With DFT (r2SCAN), we obtain for Ti2CrPt (P4/mmm) a resistivity times mean free path along worst axis of 23.4 ×10⁻¹⁶ Ω m² and a spin polarisation of current of -17 %. Calculations on Ba2Sc2Sb2P (I4/mmm) with r2SCAN+rVV10 yield a states at the Fermi level per eV per atom of its element (Ba 5d) of 1.06, a states at the Fermi level per eV per atom of its element (Sc 3d) of 1.42, a states at the Fermi level per eV per atom of its element (Sb 5s) of 0.010, a states at the Fermi level per eV per atom of its element (Sb 5p) of 0.088 and a states at the Fermi level per eV per atom of its element (P 3p) of 0.098. Calculations on AuIn5Te8 (P-42m) with r2SCAN+rVV10 yield a gap slope with pressure of 42.6 meV/GPa, a theoretical gap slope with log volume of -1.30 eV, a theoretical least direct gap slope with log volume of -1.30 eV and a hydrostatic bulk modulus of 30.6 GPa. Calculations on TaCl4F (I-4) with r2SCAN+rVV10 yield a bulk over shear modulus of 1.68, a longitudinal sound speed of 2.33 km/s, a transverse sound speed of 1.34 km/s, a mean sound speed of 1.49 km/s, a Debye temperature of 150 K and a minimum lattice thermal conductivity of 0.32 W/(m K). With DFT (r2SCAN), we obtain for Ba2CuZn7 (P-4m2) a width of hyperbolic range of 0.00 eV and a mean interband ε2 from 800 to 2500 nm of 39. With r2SCAN shifted to the HSE06 gap, we obtain for Fr2TlScF6 (Fm-3m) a refractive index at long wavelengths of 1.65, an electronic permittivity of 2.72, a refractive index at 589 nm of 1.67, a Abbe number of 47, an onset of direct absorption at 1 per μm of 6.56 eV and a theoretical onset above band gap of 0.30 eV. Calculations on Tc2Br3F3 (P2/c) with r2SCAN+rVV10 shifted to the HSE06 gap yield a refractive index at 589 nm (nearly perpendicular to the bc plane) of 2.25, a refractive index at 589 nm (along b) of 2.48 and a refractive index at 589 nm (at 3° from c) of 2.62. Calculations on Ba6Ca6Mg(CO3)13 (R3) with DFT (r2SCAN) yield an energy above hull of 2 meV/atom, a cohesive energy of 6.06 eV/atom and a density of 3.71 g/cm³. As measured, Ba6Ca6Mg(CO3)13 (benstonite, R-3) has a density of 3.596 g/cm³. With DFT (r2SCAN), we obtain for Zr3Fe2Ga4 (C2/m) a log moment slope with log volume of 0.70 and a hydrostatic bulk modulus of 118 GPa. With DFT (r2SCAN), we obtain for Pd6InGe (P4/mmm) an absorption of a small sphere in water (400 to 700 nm) of 12 μm²/μm³ and an absorption of a small sphere in water (700 to 1350 nm) of 3.1 μm²/μm³. Calculations on AsCl3 (P212121) with r2SCAN+rVV10 yield a distance to the next valence band of 0.00 eV. With DFT (r2SCAN), we obtain for CaIr2Al2 (P4/nmm) a bulk modulus of 129 GPa. Calculations on La2RuAg (P4/mmm) with DFT (r2SCAN) yield a permittivity at 633 nm (ε1) of 5.4 and a permittivity at 633 nm (ε2) of 20. With DFT (r2SCAN), we obtain for Rb4HfO4 (P-1) an elastic constant (C11) of 57.3 GPa, an elastic constant (C12) of 21.5 GPa, an elastic constant (C13) of 24.7 GPa, an elastic constant (C22) of 56.5 GPa, an elastic constant (C23) of 28.1 GPa and an elastic constant (C33) of 48.0 GPa. With DFT (r2SCAN), we obtain for Ca3In2Ga3 (Cmcm) a states at the Fermi level of 0.25 per eV per atom. With DFT (r2SCAN), we obtain for Sr2Rh3PdSn4 (P-4m2) an electrons per atom (filled shells, Sn 5p) of 2.8 and a band centre from the Fermi level (filled shells, Sn 5p) of -2.96 eV.